Calculated properties

SnWS4 [Cm] by r2SCAN+D3(BJ) => atomic volume 20.8 Å^3/atom
WCs4O5 [I4] by PBEsol => atomic volume 22.7 Å^3/atom
Au8TaZr3 [Immm] by PBEsol => atomic volume 17.7 Å^3/atom
Ti3TaSi4C8 [R3m], at 4 GPa by HSE06 => atomic volume 11.6 Å^3/atom